First-principles data

Within harmonic transition-state theory on rev-vdW-DF2, *CHCHCHCHC → *CCHCHCHC + *H over Ir(211) (remark: this method missed its lab check on barriers) is found to have a log10 of the forward rate constant in s⁻¹ at 200 °C of 10.7, a log10 of the forward rate constant in s⁻¹ at 300 °C of 11.3, a log10 of the forward rate constant in s⁻¹ at 400 °C of 11.7 and a log10 of the backward rate constant in site⁻¹ s⁻¹ at 300 °C and unit coverages of 7.6.
gaseous WHF4⁻ (triplet, anion of: tetrafluorohydridotungsten) was studied in B2GP-PLYP-D3(BJ)//ωB97X-D3(BJ) (remark: the singlet is spin-contaminated, so the true gap is probably about twice this), where its E(singlet) − E(triplet) equals 0.39 eV.
the gas-phase reaction Si(CH3)2(N(CH3)2)2 + Si(OH)(NH2)3 → Si(CH3)2(N(CH3)2)(OSi(NH2)3) + HN(CH3)2 (second reactant: a molecular model of a silanol on nitride; surface modeled: silicon nitride) was studied in transition-state theory with Eckart tunneling on PW6B95-D3(BJ)//ωB97X-D3(BJ) (remark: not checked against measurements; part of the path wasn't followed, so the barrier may be higher), where its log10 of the high-pressure-limit rate constant (cm³ molecule⁻¹ s⁻¹) at 100 °C equals -25.4, its log10 of the high-pressure-limit rate constant (cm³ molecule⁻¹ s⁻¹) at 200 °C equals -23.7, its log10 of the high-pressure-limit rate constant (cm³ molecule⁻¹ s⁻¹) at 300 °C equals -22.6 and its log10 of the high-pressure-limit rate constant (cm³ molecule⁻¹ s⁻¹) at 400 °C equals -21.8.
Within B2GP-PLYP-D3(BJ)//ωB97X-D3(BJ), gaseous TaF5(AsH3) (name: (arsine)pentafluorotantalum) (remark: not checked against measurements) is found to have an ionization energy without geometry relaxation of 11.72 eV, an adiabatic ionisation energy (cation relaxes to weakly associated fragments) of 9.71 eV, a vertical electron affinity (VEA) of 0.04 eV, an adiabatic electron affinity (EA_a) of 0.77 eV and a VDE (anion) of 1.55 eV.
A Ga atom (bonded to 4 O; 3.85 Å from the defect) at interstitial H (charge -1; as H on metal; nearest metals Ga at 1.8 Å, In at 2.0 Å, In at 2.7 Å, In at 3.1 Å and In at 3.4 Å) in a-InGaO (In:Ga = 1:1) was studied in r2SCAN meta-GGA (remark: not checked against measurements; a learned potential made the glass; usually not the lowest form at this charge; includes a lasting rearrangement of the glass; without the cell's charged background, about 0.2 eV higher per unit of positive charge; with the core hole its sign may differ), where its initial-state ΔBE(Ga 1s) vs. the Ga mean in the defect-free film equals 0.03 eV and its defect-induced initial-state shift in the Ga 1s binding energy of the same atom equals 0.04 eV.
Within r2SCAN meta-GGA, an interstitial O2 molecule in amorphous InGaZnO4 of low density (4.75 g/cm³) (charge 0, as a triplet O2 molecule, with O bonded to no metal, and O bonded to Zn at 2.45 Å) (remark: a learned potential made the glass) is found to have an O–O bond length of 1.206 Å, a maximum harmonic wavenumber ν̃_max of the defect atoms, host held fixed of 1606 cm^-1 and a mean Bader atomic charge Q$_{B}$ of the specified O atoms of -0.01 e.
Within DFT (PBEsol), the Ti adatom on Si-terminated FeB-type TiSi(100) (ideal cut, lowest-energy termination) (remark: the same calculation in r2SCAN missed its lab check on pure metals' adatoms; a lower path may exist; uses lower magnetic states in which it wasn't relaxed; this ideal face wouldn't be stable in equilibrium) is found to have a migration barrier across [010] of 1.75 eV.
Within r2SCAN+rVV10, the etch step (*O)3Sn(OH) + HF(g) + H2O(g) → (*O)3SnF + H2O(g) + H2O(g) (HF replacing OH, with H2O as the proton's relay; Sn in place of the reacting Si atom) on low-cristobalite SiO$_{2}$(101) carrying 4.9 single silanol (≡Si–OH) sites per nm² (1.63 nm² surface cell) (remark: this method missed its lab check on barriers; a barrierless path may exist; a higher saddle may lie on the way; the saddle covers only a later part of the step) is found to have a transition-state energy relative to the separated reactants of -1.42 eV.